| Crystal | Symmetry | System | Method | Remark | Substitution energy [eV] |
|---|---|---|---|---|---|
| spinel ZnGa2O4 | Fd-3m | Ge substituting for Zn, 1 in 4 | r2SCAN | - | 3.07 |
| InGa3Te3Se | P3m1 | Hg-for-Ga substitution (site 1 of 3), substitution level 1/12 | SevenNet-0+D3(BJ) (machine-learned potential) | - | 0.83 |
| Hf3TiO8 | P-43m | N substituting for O (3-fold site), 1 in 16 | TM | doubtful: it includes the strain energy of another functional's geometry | 5.29 |
| Ga5AlNP5 | Pm | In-for-Ga substitution (site 4 of 5), substitution level 1/10 | r2SCAN+D3(BJ)-ATM | - | 0.58 |
| intermetallic Cu3Sn | P6_3/mmc | Co-for-Sn substitution, substitution level 1/6 | HSE06 | doubtful | 0.57 |
| zirconium niobium aluminum carbide (ZrNbAlC) | P-3m1 | Si-for-Al substitution, substitution level 1/8 | LDA | doubtful: it includes the strain energy of another functional's geometry | -0.43 |
| palladium selenide (Pd3Se2) | Cmcm | S-for-Se substitution (8-fold site), substitution level 1/12 | HSE06 | doubtful: it includes the strain energy of another functional's geometry | 0.42 |
| beryllium cadmium telluride (BeCd3Te4) | P-43m | Ga-for-Cd substitution, substitution level 1/12 | PBEsol | doubtful | 0.94 |